## 4H-SiC [P63mc], Al on Si's site next to O on C's site, 4H polytype, charge +1, on the Si site with 4 C at 1.88 to 1.89 Å and the C site with 4 Si at 1.88 to 1.90 Å, atom: C with 3 Si at 1.84 to 1.87 Å and 1 Al at 1.94 Å, 1.9 Å from the defect
r²SCAN ΔSCF results
remark: such values missed their lab check
core-level C 1s binding-energy shift (relative to the same site in the perfect crystal): -0.19 eV
core-level C 1s binding-energy shift (relative to the mean over C's sites in the perfect crystal): -0.21 eV
initial-state part of the C 1s shift (relative to the same site in the perfect crystal): -0.22 eV
final-state (screening) part of the C 1s shift (relative to the same site in the perfect crystal): 0.03 eV

## ferroelectric orthorhombic (Pca2_1) Hf₀.₅Zr₀.₅O₂ with 1.56% uncompensated oxygen vacancies (per O site), film constrained in plane to the (111) net of the polar phase, biaxially strained by +2%, own lowest-energy orientation, alloy modeled by one Hf₁₆Zr₁₆O₆₃ SQS
PBEsol results
remark: not checked against measurements
shortest edge of the pseudocubic cell: 5.077 Å
middle edge of the pseudocubic cell: 5.081 Å
longest edge of the pseudocubic cell: 5.288 Å

## initially bare amorphous Al2O3, after adsorbing 0.9 HBr per nm², reaction HBr(g) → HBr(surface, split or whole), 1.11 nm² cell
rev-vdW-DF2//r²SCAN+rVV10 results
remark: not checked against measurements; a rebuilt layer, which a real surface needn't reach; one patch of a glass that a learned potential made
mean reaction energy (from zero up to this coverage): -2.41 eV

## hydroxylated wz-ZnO(0001) (5.6 μ-OH nm⁻²), surface Zn atom (bonded to 3 O, and to N of the adsorbate; 1.4 Å below the adsorbate-free surface's top heavy atom) beside intact adsorbed pyridine, adsorption density 0.92 nm⁻²
PBEsol ΔSCF on r²SCAN+rVV10 geometries results
remark: the slab has an unscreened polarization field; the slab's own field lowers the top's lines by roughly 0.2 eV against the substrate's; its calibration, in a metal, may not carry over; a bond of the surface opens
core-level Zn 2p3/2 binding energy (from the vacuum level of the adsorbate-free surface, calibrated to one measured line): 1024.36 eV

## Ta [Im3̄m], N hopping between interstitial positions, rate-limiting transition state for 3D diffusion, N adjacent to 4 Ta
r²SCAN results
Bader charge of N: -1.64 e
Bader volume of N: 10.1 Å³

## alpha-quartz SiO2 [P3221], interstitial Ir, charge +3, atom: Si with 4 O at 1.56 to 1.71 Å, 2.8 Å from the defect
HSE06 ΔSCF on r²SCAN geometries results
remark: such values missed their lab check; the frozen core may make Si's shifts 10 to 20% too large
core-level Si 2p binding-energy shift (relative to the perfect crystal): 3.43 eV

## m-HfO₂(001), aminated, with bridging NH₂ and bridging OH densities of 3.8 and 3.8 per nm² respectively, band of the Hf-Cl stretch of Cl bonded to Hf (the higher in wavenumber of 2 such; one mode per cell) at the reacting site after the step N-H* + HfCl4 → N-HfCl3* + HCl, lateral cell size 1.1 nm²
PBEsol results
remark: not checked against measurements; the product may have lower forms; rough, from few k-points
infrared intensity (per cell, summed over both in-plane directions): 56 km/mol

## zinc-blende SiGe [F-43m], Sn on Ge's site next to a vacancy of Si, an ordered alloy, charge +1, spin 1/2, about Cs symmetry, nucleus: Si with 4 Ge at 2.39 to 2.42 Å, 6.01 Å from the atom with the most spin, mean of 2 alike
PBEsol on HSE06 geometries results
remark: sensitive to the k-mesh
net spin on the atom (in its Voronoi cell): 0.019 electrons